DFT results

Task: estimate the r²SCAN result for a (101̄1)-oriented MnSn surface (P6/mmm) (top layer 2 Mn, then Sn and, on the other side, top layer Sn, then MnSn).
Answer: avg. surface energy γs 1.06 J m-2 and mean tensile surface stress τ (in-plane average) 0.6 N/m

Q: What does r²SCAN with HSE06 band edges give for Ba vacancy in BaGe2P2 (P42mc) (site 2a at 0 0 0, in the growth that favours it most)?
A: The formation energy (charge 0, Fermi level at VBM) is 1.93 eV, the formation energy (charge -1, Fermi level at VBM) is 1.95 eV and the formation energy (charge -2, Fermi level at VBM) is 2.00 eV.

Task: estimate the HSE06 result for a nearest-neighbor Sr_La–v_Al pair in rhombohedral perovskite LaAlO₃ (remark: the host may rearrange around Sr_La–v_Al(0)).
Answer: total magnetisation (charge state 0) 0 Bohr magnetons

Q: What does r²SCAN give for a (011̄2)-oriented MnCo₂Al₄ surface (R3̄m) (top layer Mn, then Al and, on the other side, top layer Al, then Al and Co)?
A: The avg. surface energy γs is 2.04 J m-2 and the mean tensile surface stress τ (in-plane average) is 1.7 N/m.